Simulation summary

HSE06 hybrid DFT run on NaAlGe (space group No. 129) finished: calculated band gap = 0.0 eV
r2SCAN meta-GGA run on CaFe3Al9 (space group No. 12) finished: volume = 15 Å³ per atom
r2SCAN shifted to the HSE06 gap + SOC run on BiSc(PO4)2 (space group No. 164) finished: refractive index at long wavelengths = 1.90, electronic permittivity = 3.61, refractive index at 589 nm = 1.95, birefringence at long wavelengths = 0.045, birefringence at 589 nm = 0.040, Abbe number = 26
r2SCAN meta-GGA run on Y4Mg3Ir (space group No. 123) finished: reflectance (450 nm) = 48 %, reflectance (550 nm) = 48 %, reflectance (633 nm) = 52 %, reflectance (650 nm) = 53 %
r2SCAN+rVV10 run on Tl2HgPuCl6 (space group R3) finished: magnetisation = 0.13 T
r2SCAN meta-GGA run on Hf2Al3Ge2 (space group No. 12) finished: quadrupole coupling size (Ge) = 25.2 MHz, highest NQR line (Ge) = 4.19 MHz
r2SCAN+rVV10 run on Rb3PaU3Te8 (space group No. 166) finished: hole mass (in the ab plane) = 0.76 m_e, hole mass (along c) = 27 m_e
r2SCAN+rVV10 run on PbAcInCl6 (space group No. 102) finished: field gradient Vzz (Ac) = 11.9 ×10²¹ V/m², field gradient's asymmetry (Ac) = 0.78
r2SCAN meta-GGA run on SrRhGeN (space group No. 129) finished: absorption of a small sphere in water (400 to 700 nm) = 20 μm²/μm³, absorption of a small sphere in water (700 to 1350 nm) = 8.3 μm²/μm³
r2SCAN+rVV10 shifted to the HSE06 gap run on Na5BiSe4 (space group No. 71) finished: refractive index at long wavelengths = 2.47, electronic permittivity = 6.12, refractive index at 589 nm = 2.97, birefringence at long wavelengths = 0.093, birefringence at 589 nm = 0.347, onset of direct absorption at 1 per μm = 2.11 eV
r2SCAN+U run on Rb3CaMn2F9 (space group P-3m1) finished: mean Bader basin volume (Rb) = 24.2 Å³, mean Bader basin volume (Ca) = 11.2 Å³, mean Bader basin volume (Mn) = 9.8 Å³, mean Bader basin volume (F) = 15.2 Å³
r2SCAN meta-GGA run on Mg4PtAu2 (space group R-3m) finished: nearest neighbours (Mg–Au) = 2.74 Å, nearest neighbours (Mg–Pt) = 2.77 Å
r2SCAN meta-GGA run on NbWNi14 (space group No. 123) finished: resistivity times mean free path along worst axis = 25.2 ×10⁻¹⁶ Ω m², spin polarisation of current = 15 %
r2SCAN+U+rVV10 run on Cs2TlCu2Cl6 (space group No. 12) finished: volume = 29 Å³ per atom
r2SCAN+U run on Co2Fe3Cr(PO4)6 (space group No. 146) finished: field gradient Vzz (Cr) = -6.23 ×10²¹ V/m², field gradient's asymmetry (Cr) = 0.09, quadrupole coupling size (Cr) = 22.6 MHz, highest NQR line (Cr) = 11.3 MHz
r2SCAN meta-GGA run on ScNi8In3 (space group No. 156) finished: magnetic moment = 0.1 μB per atom
r2SCAN meta-GGA run on LaRhIr2B (space group No. 123) (remark: metallic, and in good metals electrons carry most of the heat) finished: bulk over shear modulus = 2.66, longitudinal sound speed = 4.71 km/s, transverse sound speed = 2.36 km/s, mean sound speed = 2.64 km/s, Debye temperature = 314 K, minimum lattice thermal conductivity = 0.84 W/(m K)
r2SCAN+U run on V2Si2O7 (space group No. 227) finished: electron effective mass = 2.40 electron masses
r2SCAN+rVV10 run on K3Al2Bi3 (space group Cmcm) finished: field gradient Vzz (Al) = -1.91 ×10²¹ V/m², field gradient's asymmetry (Al) = 0.51, quadrupole coupling size (Al) = 6.79 MHz, highest NQR line (Al) = 1.94 MHz
r2SCAN meta-GGA run on Sc4Ni2In5 (space group No. 10) finished: nearest neighbours (Ni–Ni) = 2.56 Å, nearest neighbours (Sc–Ni) = 2.61 Å, nearest neighbours (Ni–In) = 2.77 Å, nearest neighbours (In–In) = 2.97 Å
r2SCAN meta-GGA run on CaPt3P (space group No. 107) finished: mean Bader basin volume (Ca) = 12.3 Å³, mean Bader basin volume (Pt) = 20.5 Å³, mean Bader basin volume (P) = 13.3 Å³
r2SCAN meta-GGA run on Co2Cu (space group No. 164) finished: plasma frequency = 7.04 eV, rms Fermi velocity = 6.45 ×10⁵ m/s, resistivity times mean free path = 7.68 ×10⁻¹⁶ Ω m², lowest plasma frequency = 6.65 eV, highest plasma frequency = 7.22 eV, resistivity times mean free path along best axis = 7.11 ×10⁻¹⁶ Ω m²
r2SCAN meta-GGA run on CrNiGe (space group No. 189) finished: plasma frequency = 1.98 eV, rms Fermi velocity = 2.45 ×10⁵ m/s, resistivity times mean free path = 32.7 ×10⁻¹⁶ Ω m², lowest plasma frequency = 1.56 eV, highest plasma frequency = 2.63 eV, resistivity times mean free path along best axis = 19.7 ×10⁻¹⁶ Ω m²
r2SCAN meta-GGA run on Ti2Nb2Rh (space group No. 139) finished: colour CIELAB (L*) = 83, colour CIELAB (a*) = 0.00, colour CIELAB (b*) = 7, colour CIELAB (C*) = 7